Ag2CdGeSe2Te2 [C2, #5]; PET-MAD-S 1.6 (machine-learned potential); frequency of the lowest Γ-point optical mode (negative values denote imaginary frequencies): 29.77 1/cm
HfIn2MgO6 [R3, #146], uniaxial [11-20] strain of -1.5%; r2SCAN meta-GGA; frequency of the lowest Γ-point optical mode (negative values denote imaginary frequencies): 124.5 1/cm
orthorhombic IrV, uniaxial [100] strain of -1%; SG4; frequency of the lowest Γ-point optical mode (negative values denote imaginary frequencies): 123.8 1/cm
AuK3O2 [Ibam, #72], in the unit cell of K3AgO2; r2SCAN meta-GGA; frequency of the lowest Γ-point optical mode (negative values denote imaginary frequencies): 56.14 1/cm